First-principles data

crystal & space group & system & theory & E_vac − E_CBM [eV] \\
\hline
Ta2MnF12 & P-1, triclinic & 2D form, 1L & hybrid DFT (HSE06) & 3.51 \\
(010) AuAsTe4 surface & C2/m, monoclinic & film 6.3 angstroms in thickness & r2SCAN+SOC & 4.93 \\